First-principles data

According to harmonic transition-state theory on optB88-vdW//rev-vdW-DF2, the splitting of surface-bound SiCl3 into surface-bound SiCl2 and one chlorine adatom on the molybdenum/silicon-terminated (110) face of tetragonal MoSi2 (remark: the same calculation in rev-vdW-DF2 missed its lab check on barriers) has a log10(kf/s⁻¹) at 200 °C of 12.9, a log10(kf/s⁻¹) at 300 °C of 13.0, a log10(kf/s⁻¹) at 400 °C of 13.0 and a log10 of the reverse rate coefficient in s⁻¹ per surface site at 300 °C, for unit coverages of the reacting species of 11.5. At the r2SCAN with semicore states level, an O atom (bonded to 1 In and 3 Zn at 1.88 to 2.28 Å) in amorphous oxide of In and Zn in the atomic ratio 1:3 (sample 3, generated by quenching, no defect introduced) (remark: such values missed their lab check; a learned potential made the glass) shows an electric quadrupole coupling constant C_Q of the O-17 nucleus of 2.99 MHz. At the HSE06 hybrid DFT level, an O atom (bonded to 2 Ga at 1.86 to 1.89 Å, 1 Hf at 2.26 Å and 1 In at 2.34 Å; 3.3 Å from the defect's centre; 2.0 Å into the amorphous InGaZnO4 from the interface) at interstitial H (charge +1; 0.4 Å into the amorphous HfO2 from the interface) in a stack of amorphous HfO2 on amorphous InGaZnO4 (remark: one small model of the interface; includes a wider rearrangement of the stack) shows an IAO atomic charge of oxygen in the electronic ground state of -0.76 e. At the HSE06 on r2SCAN geometries level, an O atom (bonded to 3 Ga; 2.39 Å from the defect) at an O vacancy holding one H (charge +1; as H on metal; the missing O was bonded to 4 Ga; nearest metals Ga at 1.8 Å, Ga at 2.1 Å, Ga at 2.2 Å, Ga at 2.3 Å and Ga at 3.4 Å) in amorphous Ga2O3 (remark: such values missed their lab check; a learned potential made the glass) shows an electric quadrupole coupling constant C_Q of the O-17 nucleus of 5.57 MHz. At the r2SCAN-D4//ωB97X-D3(BJ) level, the gas-phase dissociative electron attachment e⁻ + BF(OH)2 → BF(OH)⁻ + OH (remark: not checked against measurements) shows a thermochemical threshold at 0 K of 5.55 eV. At the r2SCAN on r2SCAN+rVV10 geometries level, an interstitial O at the 180° domain wall on (010) in polar orthorhombic (Pca21) Hf0.5Zr0.5O2 (with the tetragonal pattern reversed and the polar layers in register, which is locally Pbca, cations ordered in planes that alternate along c, charge -2, defect at (0.5, 0, 1) of the non-polar parent's cell, one defect per 53 Å² of wall, wall moving with oxygen crossing the cation plane) (remark: not checked against measurements; the defect partly reverses its neighbours; the defect changes its form as the wall passes; a layer can be half reversed, so the wall's places are only nominal; the extra O can hold its layer partly reversed; a lower path may be missing; uncorrected for its images' field, which can attract the wall) shows an overall migration barrier of the domain wall past the defect in the easier direction of 0.976 eV and a largest overall uphill energy for the domain wall to get past the defect, harder of the two directions of 0.989 eV. At the HSE06 on r2SCAN geometries level, an O atom (bonded to 1 In, 1 Ga and 1 Zn at 1.83 to 2.10 Å) in amorphous oxide with a metal composition of In:Ga:Zn = 1:1:2 (sample 2, generated by quenching, no defect introduced) (remark: such values missed their lab check; a learned potential made the glass; the sign means little, as η is near 1) shows an electric quadrupole coupling constant C_Q of the O-17 nucleus of 3.96 MHz. According to transition-state theory on r2SCAN+rVV10, (1-ethyl-1,4-cyclohexadiene)(ethylbenzene)ruthenium adsorbed on a full inhibitor layer of butanal (bound by butanal → C4H7O* + ½ H2; 3.8 per nm²), less one molecule per cell, on bare Ru(0001) (1.57 nm² cell) (remark: not checked against measurements; with estimated vibrations) has an Arrhenius activation energy Ea,des for desorption of the intact molecule, T = 250 °C of 0.86 eV, a log10 of the pre-exponential for desorption of the adsorbed molecule without reaction, in s⁻¹, at 250 °C of 19.1, a log10 k_des (k_des in s⁻¹) for desorption of the intact molecule at 150 °C of 8.8, a log10 k_des (k_des in s⁻¹) for desorption of the intact molecule at 250 °C of 10.8 and a log10 k_des (k_des in s⁻¹) for desorption of the intact molecule at 350 °C of 12.1. At the DD-r2SCAN level, hafnium-site magnesium in HZO (HfZrO4) [Pc] (N↑ − N↓ equivalent to 1 μB at q = +1 and 0 μB at q = 0, higher-lying local minimum at q = 0) (remark: the same atoms are lower as another defect) shows a trap level Et − Ev (+/0) of 1.21 eV and a trap depth Ec − Et (+/0) of 5.12 eV. At the HSE06 hybrid DFT level, interstitial H near the interface of Hf0.5Zr0.5O2/SiO2 on Si(001) (1.6 Å into the amorphous SiO2 from interface 1, the upper (001) face of Si against SiO2, bonded to 1 Si at charge +1, bonded to 1 Si at charge -1, Fermi level at the VBM of Si, against H2 molecules) (remark: one site in one model; not converged with the cell's size; its depth differs with its charge; not checked against measurements) shows an E_form(q = -1) of 1.79 eV. At the rev-vdW-DF2 level, scission of surface-bound CCC into surface-bound C2 and a carbon adatom on the Al termination of Al3Ti(110) (remark: the surface itself rearranges; the barrier may be too low, as DFT didn't follow the whole path) shows a r‡(C–C), breaking bond of 2.04 Å, an imaginary frequency of the transition state (magnitude, rigid slab) of 282 cm-1, a net charge on the adsorbate at the saddle point (Bader partitioning) of -4.53 e and a ZPE difference between transition state and initial state of -0.09 eV. According to r2SCAN meta-GGA, an O atom (bonded to 1 Ga and 2 Zn; 3.08 Å from the defect) at an O vacancy holding one H (charge +1; as H on metal; the missing O was bonded to 2 In and 1 Zn; nearest metals In at 1.9 Å, In at 2.2 Å, Zn at 3.0 Å, Ga at 3.2 Å and In at 3.7 Å) in amorphous oxide with a metal composition of In:Ga:Zn = 3:1:1 (remark: such values missed their lab check; a learned potential made the glass; includes a lasting rearrangement of the glass; the sign means little, as η is near 1) has an electric quadrupole coupling constant C_Q of the O-17 nucleus of -4.14 MHz and a quadrupolar asymmetry of 0.98. At the RPBE on rescaled rev-vdW-DF2 geometries level, N in place of one Ti atom 5.1 Å below the Si/Ti-terminated TiSi(210) surface (axes b < c < a, N relaxes off the site) (remark: the same calculation in rev-vdW-DF2 missed its lab check on pure metals) shows an E_form(N_Ti) with respect to NH3(g) − 3/2 H2(g) and solid Ti of 4.23 eV. According to r2SCAN meta-GGA, Si-site P at the (110) twin boundary in NiSi (MnP structure type) (solute coverage of one atom per 0.68 nm²) (remark: not checked against measurements; the fracture surfaces are metastable) has a Δ(2γ_int) per solute atom in the Rice-Wang model, solute at its most stable site on either fracture surface (negative = embrittling) of -0.73 eV, a change in work of separation per area, solute in the most favourable surface site on either side of the fracture of -0.17 J/m2 and a free surface segregation energy E_seg (bulk NiSi substitutional reference, solute in its lowest-energy site on either fracture surface, exothermic negative) of -0.82 eV. At the PBEsol + Boltzmann transport level, N adsorbed on the Al-terminated (110) surface of θ-CuAl2 (one atom per cell) (cut with its top layer 1.35 Å above the next (Al) layer, termination variant 1, 163 Å² surface cell) (remark: the same calculation in r2SCAN missed its lab check on pure metals) shows a diffusivity of surface scattering, 1 - p (0 if perfectly specular) of 0.643, a resistivity increase due to surface scattering times film thickness, per surface, for thick films, averaged over the direction of current flow of 8.03 μΩ cm nm, a (ρ_film − ρ0)·t/2 for a thick film with two identical surfaces, j ∥ [001] of 7.25 μΩ cm nm, a (ρ_film − ρ0)·t/2 for a thick film with two identical surfaces, j ∥ [1-10] of 8.82 μΩ cm nm, a σd (diffuse scattering, per defect) of 43.5 Å² and a rise in ρd above the clean-surface value, normalised to one defect per nm² of 5.43 μΩ cm nm. At the transition-state theory on r2SCAN+rVV10 level, the reaction [C4H9S]* + HfCp(NMe2)3 → NMe2* + [C4H9S]Hf(C5H5)(NMe2)2 (HfCp(NMe2)3 = (cyclopentadienyl)tris(dimethylamido)hafnium) at a full inhibitor layer of butanethiol (bound by BuSH + OH* → C4H9S* + H2O; 3.3 per nm²), less one molecule per cell, on amorphous HfO2 with 6.7 OH per nm² (1.19 nm² cell, gas at 10 Pa) (remark: not checked against measurements; from a constrained structure, not a true saddle; in the adsorbed product the ligand only bridges to the surface; one patch of a glass that a learned potential made; the constraint may raise the top; the products lie above the transition state; the separated products may be too high; with estimated vibrations) shows a log10(r_net / s⁻¹) per site at 150 °C, competing reactions neglected of -12.6, a log10(r_net / s⁻¹) per site at 250 °C, competing reactions neglected of -10.0 and a log10(r_net / s⁻¹) per site at 350 °C, competing reactions neglected of -8.5. According to transition-state theory on r2SCAN+rVV10, the reaction Si-H* + SiCl4 → Si-SiCl3* + HCl on Si(100)-(2×1), with one H on each dimer atom (1.18 nm² cell, gas at 10 Pa) (remark: this method missed its lab check on sticking probabilities; an upper limit; other bonds change too; with estimated vibrations) has a log10(A / s⁻¹) for the reaction from the adsorbed state at 250 °C of 12.0 and a common logarithm of the forward reaction rate coefficient (per second, from the adsorbed state) at 250 °C of -6.9. At the rev-vdW-DF2 level, the reaction MoF* → Mo* + F* on Mo/N-terminated β-Mo2N(001) shows a stretched Mo-F bond length in the TS geometry (bond breaking) of 3.32 Å, an imaginary frequency of the transition state (magnitude, rigid slab) of 56 cm-1, a net charge on the adsorbate at the saddle point (Bader partitioning) of -0.74 e and a ZPE difference between transition state and initial state of -0.02 eV. According to PBE0-D3(BJ)//ωB97X-D3(BJ), the gas-phase ion-pair formation e⁻ + ZnMe(NiPr2) → ZnMe⁻ + NiPr2⁺ (rearranged) + e⁻ (remark: not checked against measurements) has a thermochemical threshold at 0 K of 7.36 eV. According to scalar-relativistic CCSD(T), an isolated pair of neutral Br and Bi atoms (lowest electronic state found, relative to the separate atoms) (remark: not checked against measurements; lacks spin-orbit coupling, which matters here) has an interaction energy at a separation of 1.8 Å of 8.538 eV, an interaction energy at a separation of 2 Å of 1.904 eV, an interaction energy at a separation of 2.2 Å of -1.067 eV and an interaction energy at a separation of 2.4 Å of -2.212 eV. At the transition-state theory on r2SCAN+rVV10 level, a single W adatom on Ta(110) with Si in a quarter of its top layer (remark: not checked against measurements; a lower route may have been missed; the adatom is metastable, as it's lower once it enters or rearranges the surface; the added element's arrangement is assumed) shows a k_hop per path along the easiest direction (T = 25 °C) of 1.2e-20 s⁻¹, a k_hop per path along the easiest direction (T = 100 °C) of 4.1e-14 s⁻¹, a k_hop per path along the easiest direction (T = 250 °C) of 1.2e-06 s⁻¹ and a k_hop per path along the easiest direction (T = 400 °C) of 0.016 s⁻¹. At the transition-state theory on rev-vdW-DF2//r2SCAN+rVV10 level, the reaction WF6 → WF6* (between the inhibitors) at a full inhibitor layer of aniline (bound by aniline → C6H6N* + ½ H2; 4.5 per nm²), less one molecule per cell, on clean TiN(100) (lateral cell area 1.78 nm², under 10 Pa of gas) (remark: not checked against measurements; from a constrained structure, not a true saddle; the adsorbed precursor is ionized, so this holds only at about one per cell; the top may be a constrained point on the way into the layer; with estimated vibrations) shows a common logarithm of the forward reaction rate coefficient (per second, from the adsorbed state) at 400 °C of 9.6. At the transition-state theory on ωB97M-V//PBE0-D3(BJ) level, the gas-phase reaction GeH3(NiPr2) → GeH4 + iPrN=CMe2 (remark: not checked against measurements) shows a log10 of the HPL rate constant k∞ in s⁻¹ at 200 °C of -20.3, a log10 of the HPL rate constant k∞ in s⁻¹ at 300 °C of -14.4 and a log10 of the HPL rate constant k∞ in s⁻¹ at 400 °C of -10.3. According to detailed balance with unit sticking on rev-vdW-DF2, TiI3/C49-TiSi2(021) (Si-terminated, a < c < b) (remark: this method missed its lab check on binding energies) has a lg(k_des/s⁻¹) at T = 200 °C of -13.6, a lg(k_des/s⁻¹) at T = 300 °C of -8.1 and a lg(k_des/s⁻¹) at T = 400 °C of -4.3.